First-principles data

Q: What does HSE06 give for Mg5Te4S (I-4m2)?
A: The calculated lowest direct bandgap is 3.06 eV and the calculated band-gap energy (incl. SOC) is 2.78 eV.

Task: estimate the HSE06 result for Cu2ZnSnTeSe3 (Cm).
Answer: calculated lowest direct bandgap 0.50 eV and calculated band-gap energy (incl. SOC) 0.40 eV

Task: estimate the HSE06 result for Tl2BaTe2 (R-3m).
Answer: calculated lowest direct bandgap 2.15 eV and calculated band-gap energy (incl. SOC) 1.56 eV

Task: estimate the HSE06 result for NiSnO3 (R-3).
Answer: calculated lowest direct bandgap 3.53 eV, density 6.75 g/cm3 and decomposition energy (negative if stable) 48 meV per atom